{"compound": "Li₃Gd(BO₃)₂", "space_group": "#14", "system": "at T = 600 K", "method": "r2SCAN", "phonon thermal conductivity [W/mK]": 1.9, "isotopically pure lattice thermal conductivity [W/mK]": 1.9, "lattice thermal conductivity including grain-boundary scattering (100 nm grains) [W/mK]": 1.7, "lattice thermal diffusivity αL [mm²/s]": 0.55, "isochoric heat capacity per unit volume [MJ/(m³ K)]": 3.40, "heat-capacity-weighted anharmonic linewidth-to-frequency ratio in percent": 5.4}
{"compound": "La₂(CN₂)₃", "space_group": "#12", "method": "r2SCAN", "average phonon frequency of the La atoms [1/cm]": 128, "average phonon frequency of the C atoms [1/cm]": 852, "average phonon frequency of the N atoms [1/cm]": 552}